First-principles data

| Compound | Symmetry | Case | Functional | Remark | Conduction band minimum below the vacuum level [eV] | lab value |
|---|---|---|---|---|---|---|
| AlNa3GeSe | #46 | (010) facet, 6.9 Å film | PBEsol+D3(BJ) | - | 1.52 | - |
| BiGaO3 | C2/m | (001) surface, 20.7 Å film | PBEsol | - | 3.32 | - |
| CuPt-type GaAs0.5Sb0.5 | - | (11-20) facet, 4.2 Å film | PBE | - | 3.53 | - |
| Al2InN2As | #156 | (11-20) facet, 7.0 Å film | LDA | - | 4.66 | - |
| Al5GaN6 | #157 | (10-10) facet, 9.4 Å film | LDA | - | 3.32 | - |
| CdZnTe2 | - | (11-20) film, about 9 Å thick ({110} on the underlying cubic axes), with Se for the outermost Te | HSE06@PBE | - | 3.63 | - |
| ordered SrZr0.5Ti0.5O3 | #87 | (100) facet, 8.5 Å film | PBE | - | 3.08 | - |
| berndtite (tin disulfide) | #164 | nanosheet, 2 layers | HSE06@PBE | - | 4.99 | SnS2 (P-3m1): electron affinity = 4.16 eV (single crystal, 300 K, slight surface contamination, possible band bending, XPS and IPES) |
| ordered Sn0.5Ge0.5Se0.5Te0.5 | #6 | nanosheet, 1 layer | PBE | doubtful | 4.11 | - |
| AlGa2P3 | #119 | (100) facet, 5.8 Å film | HSE06@PBE | - | 4.88 | - |
| In6P3SbAs2 | #157 | (10-10) facet, 6.4 Å film | PBE+D3(BJ) | - | 4.13 | - |
| Ge2SiC | #156 | (11-20) facet, 8.8 Å film | r²SCAN | - | 4.49 | - |
| CdH2O2 | #164 | nanosheet, 2 layers | LDA | - | 2.59 | - |
| Y3C2Br | #164 | (11-20) facet, 7.2 Å film | HSE06 | - | 1.84 | - |
| BiSb3S2Te4 | - | nanosheet | PBEsol | - | 4.35 | - |
| PbSbS2Br | #12 | (100) facet, 20.5 Å film | PBE0@PBE | - | 3.74 | - |
| potassium fluoride (KF) | #225 | (110) facet, 3.8 Å film | PBEsol | - | 0.91 | - |
| calcium hydride fluoride (CaHF) | #216 | (110) facet, 5.8 Å film | PBEsol | - | 0.87 | - |
| GeSi2 | #12 | (010) facet, 7.8 Å film, hydrogen-capped | PBEsol | - | 3.54 | - |
| GeSiN2O | #4 | (100) facet, 9.6 Å film | HSE06@PBE | - | 3.33 | - |
| WS2 | - | Te substituting for S in a sheet, 1 in 24 | HSE06 | doubtful | 3.63 | - |
| lanthanum yttrium oxide (LaYO3) | #156 | (11-20) facet, 5.7 Å film | PBE0@PBE | - | 0.82 | - |
| platinum(II) sulfide (PtS) | #131 | (101) facet, 18.1 Å film | PBEsol | - | 4.96 | - |
| PbHfS3 | Pnma | (010) surface, 7.6 Å film | HSE06 | - | 4.11 | - |